Computed values

r2SCAN+rVV10 run on C16H20MnN8O6 in P-1, No. 2 finished: Mn–O nearest-neighbor distance = 2.10 Å
r2SCAN+rVV10 run on RbGaBr4 in Pnma, No. 62 finished: ΔHf = -1.36 eV atom⁻¹
r2SCAN+U run on Ag3UCl8 in C222, No. 21 finished: formation energy relative to the convex hull = 46 meV/atom, ρ = 4.09 g/cm3
DFT-r2SCAN run on La4NiPd in P4/mcc finished: palladium 4d occupation number per atom = 9.2, occupied Pd 4d band centre relative to EF = -3.33 eV